Calculated properties

fluorinated β-Ga2O3(010) with 11.6×10¹⁴ F/cm², top Ga atom (originally bonded to 3 F and 2 O) carrying 1 N2H4, 1.37 nm^2 surface supercell / r2SCAN+rVV10 (remark: the surface is metastable, as it has a lower form) / Bader charge of the Ga atom: 2.01 e / total Bader charge of the ligands: 0.26 e / outward displacement of the Ga atom: 0.13 Å / length of the Ga atom's shortest bond to the surface: 1.87 Å / number of the Ga atom's remaining bonds to the surface: 4